First-principles data

- Co2AsTe2 in P63/mmc, sheet, 2 layers: rVV10 (remark: doubtful) cleaving energy 0.60 J/m2
- Li2HOCl in P4mm, no. 99, 2D sheet, 2 layers: r2SCAN+D3(BJ) cleaving energy 1.37 J/m2
- HfSnPtSe6 in R3, no. 146, 2D sheet, 1 layer: rVV10 cleaving energy 0.38 J/m2
- Cu2VS4 in P-42m, no. 111, 2D sheet, 2 layers: rVV10 cleaving energy 0.39 J/m2
- HfZr2TiS8 in P2, no. 3, 2D sheet, 1 layer: r2SCAN+D3(BJ) cleaving energy 0.35 J/m2
- Bi5SbS2Te7 in Cm, no. 8, 2D sheet, 2 layers: MACE-MPA-0+D3(BJ) (machine-learned potential) cleaving energy 0.44 J/m2
- orthorhombic silicon diphosphide in Pnma, no. 62, 2D sheet, 3 layers: MACE-MPA-0+D3(BJ) (machine-learned potential) cleaving energy 0.58 J/m2
- Zr2Sn3S7Se3 in Cm, no. 8, 2D sheet, 1 layer: r2SCAN+D3(BJ) cleaving energy 0.30 J/m2
- In2ZrSe3 in P21/m, no. 11, 2D sheet, 2 layers: rVV10 cleaving energy 0.54 J/m2
- SnPtS2Se2 in C2/m, sheet, 2 layers: r2SCAN+D3(BJ) cleaving energy 0.38 J/m2
- W2ReS4Se2 in Cm, no. 8, 2D sheet, 2 layers: rVV10 cleaving energy 0.53 J/m2
- TaPt2S2Se4 in Cm, no. 8, 2D sheet, 2 layers: rVV10 cleaving energy 0.54 J/m2
- MnS2 in P-3m1, sheet, 3 layers: DFT-LDA cleaving energy 0.35 J/m2
- TaMo3ReS10 in Cm, no. 8, 2D sheet, 2 layers: rVV10 cleaving energy 0.48 J/m2
- alpha-ruthenium(III) iodide in R-3, no. 148, 2D sheet, 3 layers: rVV10 cleaving energy 0.36 J/m2
- Bi2Te3-type diindium tritelluride, 2D sheet, 2 layers: optB88-vdW cleaving energy 0.43 J/m2
- SnTeS4 in C2/m, no. 12, 2D sheet, 1 layer: r2SCAN+D3(BJ) cleaving energy 0.29 J/m2
- magnesium iodide in P3m1, no. 156, 2D sheet, 4 layers: r2SCAN+D3(BJ) cleaving energy 0.20 J/m2
- Sn2ZrF8 in C2/m, no. 12, 2D sheet, 2 layers: rVV10 cleaving energy 0.33 J/m2
- PbBi2Po4 in R-3m, no. 166, 2D sheet, 1 layer: r2SCAN+rVV10 cleaving energy 0.40 J/m2
- In5GaSe3S3 in Cm, no. 8, 2D sheet, 1 layer: HSE06+D3 cleaving energy 0.18 J/m2
- LaAuSTe in R-3m, no. 166, 2D sheet, 1 layer: rVV10 cleaving energy 0.40 J/m2
- Li2PdBr6 in P-31m, sheet, 1 layer: vdW-DF2 cleaving energy 0.20 J/m2
- TiS5 in Cmcm, no. 63, 2D sheet, 1 layer: MACE-MPA-0+D3(BJ) (machine-learned potential) cleaving energy 0.36 J/m2
- SrI2 in R-3m, sheet, 1 layer: DFT-LDA cleaving energy 0.10 J/m2
- PbGeI4 in C2/m, no. 12, 2D sheet, 4 layers: r2SCAN+rVV10 cleaving energy 0.21 J/m2
- LuSbI6 in C2, no. 5, 2D sheet, 2 layers: r2SCAN+D3(BJ) cleaving energy 0.18 J/m2
- chromium disulfide in R3m, no. 160, 2D sheet, 4 layers: PET-MAD-S 1.6+D3(BJ) (machine-learned potential) cleaving energy 0.43 J/m2
- WReS4 in P-1, no. 2, 2D sheet, 1 layer: rVV10 cleaving energy 0.43 J/m2
- copper(III) fluoride in C2/m, no. 12, 2D sheet, 2 layers: HSE06+D3 cleaving energy 0.17 J/m2
- titanium(IV) sulfide in R3m, no. 160, 2D sheet, 3 layers: r2SCAN+D3(BJ) cleaving energy 0.42 J/m2
- Eu3Bi2S4F4 in I4/mmm, sheet, 1 layer: r2SCAN+D3(BJ) cleaving energy 0.69 J/m2